- Pd3Te2Se2 [Cm]: SG4 (remark: doubtful: it includes the strain energy of another functional's geometry) ΔE_mix vs. C2/m Pd3Te4 and C2/m Pd3Se4 7.415 meV atom⁻¹